DFT results

## tetragonal Sc₃V₃Tl₂C₂ (P4̄m2)
GGA-PBE results
volume: 16.2 Å³/atom

## Cr₂AlB₂ MAB phase, biaxially strained by +1% in the (100) plane
GGA-PBEsol results
density of states within about 0.2 eV of the Fermi level: 0.494 states/eV per atom
energy relative to the unstrained cell: 2.940 meV/atom
mean in-plane stress, positive in tension: 5.072 GPa

## trigonal MgZnTe₂ (P3m1)
GGA-PBE results
remark: without LO-TO splitting
highest zone-center phonon: 251 cm-1

## trigonal Pb₂GeSe₃ (P3m1)
MACE-MPA-0 (machine-learned potential) results
volume: 27.5 Å³/atom